Task: estimate the r2SCAN+rVV10 result for monoclinic K2YSbSe4 in #10.
Answer: hole effective mass along the a axis 0.39 m_0, mh* (∥ b) 1.8 m_0 and out-of-plane hole effective mass (⊥ ab) 17 m_0

Task: estimate the r²SCAN result for monoclinic RaZr(PO4)2 in #12.
Answer: mh* (∥ b) 1.8 m_0, effective mass of holes at an angle of 10° to [10−1] 3.2 m_0 and effective mass of holes at an angle of 6° to [101] 22 m_0

Q: What does r²SCAN give for orthorhombic LaV2O6(IO3) in #57?
A: The mh* (∥ b) is 2.9 m_0, the hole effective mass along the a axis is 8.3 m_0 and the hole mass parallel to the c-axis is 11 m_0.

Task: estimate the r²SCAN result for trigonal Dy2TmN3 in #164.
Answer: hole effective mass in the ab plane 0.46 m_0 and hole mass parallel to the c-axis 0.49 m_0

Q: What does r²SCAN give for BaSr(CN2)Br2 in Cm?
A: The hole band mass in a direction inclined at 6° to [100] is 1.6 m_0, the mh* (∥ b) is 8.5 m_0 and the hole mass 6° off the ab-plane normal is 20 m_0.

Q: What does r²SCAN give for Sr2IrTaO6 in C2/m?
A: The hole mass parallel to the c-axis is 1.7 m_0, the mh* (∥ b) is 1.8 m_0 and the hole effective mass perpendicular to the bc plane is 4.8 m_0.

Q: What does r²SCAN give for triclinic TlPuO3(SeO3) in #1?
A: The hole mass 24° off the ab-plane normal is 1.3 m_0, the m* of holes at 24° from the normal to (100) is 3.3 m_0 and the hole effective mass at 11° from the b axis is 5.4 m_0.

Task: estimate the r2SCAN+rVV10 result for triclinic C8H13CdCl2N5O4 in #2.
Answer: hole band mass in a direction inclined at 11° to [100] 13 m_0 and mh* (4° from c) 47 m_0